crystal & case & method & remark & difference in gas-referenced transition-state energy between the covered and clean surfaces (covered − clean) [eV] \\
\hline
reaction Ru(Me-amd)2(CO)2* → Ru(Me-amd)2(CO)* + CO* on Ru(10-15) precovered with 5.9 Al per nm² & 1.69 nm² cell, Me-amd: N,N'-dimethylacetamidinate & RPBE//rev-vdW-DF2 & only an estimate, as no saddle converged; it binds differently on the clean surface; further bonds break past the saddle & 0.62 \\